Simulation summary

CdK2S4Sn in C2 (ε_[010] = +1.6%, uniaxial) was studied in r2SCAN, where its lowest optical phonon frequency at Γ (imaginary shown as negative) equals 59.39 cm^-1, its average high-frequency dielectric constant equals 4.178 and its polarization-averaged long-wavelength refractive index equals 2.044.

Within PBEsol, Al3AsP2 in P3m1 (ε_[1-100] = -0.75%, uniaxial) is found to have a lowest optical phonon frequency at Γ (imaginary shown as negative) of 73.48 cm^-1, a Tr(κ_L)/3 at 300 K of 44.55 W m-1 K-1, an in-plane (⊥ c) lattice thermal conductivity at 300 K of 50.28 W m-1 K-1, a phonon thermal conductivity along the c-axis at 300 K of 33.08 W m-1 K-1 and an average lattice thermal conductivity of the isotopically pure crystal at 300 K of 44.55 W m-1 K-1.